{"compound": "PtSn₄S₁₀", "space_group": "P-3m1", "system": "neutral V(S) (site 2 of 5), 45-atom simulation cell", "method": "rVV10", "calculated widest gap near the Fermi level [eV]": 0.561, "calculated gap between filled and empty levels [eV]": 0.561}
{"compound": "monoclinic silver(I) carbonate", "system": "Mo(Ag), substituted fraction x = 1/12", "method": "DD-RSH-CAM", "calculated widest gap near the Fermi level [eV]": 1.275, "calculated gap between filled and empty levels [eV]": 1.275, "net spin moment of the cell [μB]": 5, "largest spin moment on one atom [μB]": 2.541, "experiment": "undoped Ag2CO3 (monoclinic, P21/m): band gap 2.5 eV"}
{"compound": "Na₆OTe₂", "space_group": "P-3m1", "system": "neutral Teᵢ, 27-atom simulation cell", "method": "HSE06", "calculated widest gap near the Fermi level [eV]": 2.144, "calculated gap between filled and empty levels [eV]": 2.144}
{"compound": "BaV2O6", "space_group": "C222", "system": "Ge substituting for V (site 1 of 2), 1 in 6", "method": "HSE06", "calculated widest gap near the Fermi level [eV]": 2.094, "calculated gap between filled and empty levels [eV]": 2.053, "net spin moment of the cell [μB]": 1, "largest spin moment on one atom [μB]": 0.451}
{"compound": "anhydrous phase B-type Mg₁₄Ge₅O₂₄", "system": "neutral V(Mg) (site 6 of 6), 86-atom simulation cell", "method": "PBEsol", "calculated widest gap near the Fermi level [eV]": 3.340, "calculated gap between filled and empty levels [eV]": 0.000}
{"compound": "ZnLiCl₃", "system": "neutral V(Cl) (4-fold site) in a sheet, 40-atom simulation cell", "method": "HSE06", "calculated widest gap near the Fermi level [eV]": 3.231, "calculated gap between filled and empty levels [eV]": 1.850, "net spin moment of the cell [μB]": 1, "largest spin moment on one atom [μB]": 0.225}
{"compound": "orthorhombic MgSiN2", "space_group": "Pna21", "system": "Co substituting for Mg, 1 in 8", "method": "DD-PBE0", "calculated widest gap near the Fermi level [eV]": 5.015, "calculated gap between filled and empty levels [eV]": 5.015, "net spin moment of the cell [μB]": 3, "largest spin moment on one atom [μB]": 2.556, "experiment": "undoped MgSiN2 (Pna21): band gap 5.6 eV (X-ray emission and absorption)"}
{"compound": "ZnCd₄S₄Se", "space_group": "Cm", "method": "TASK", "calculated widest gap near the Fermi level [eV]": 2.553, "calculated gap between filled and empty levels [eV]": 2.553}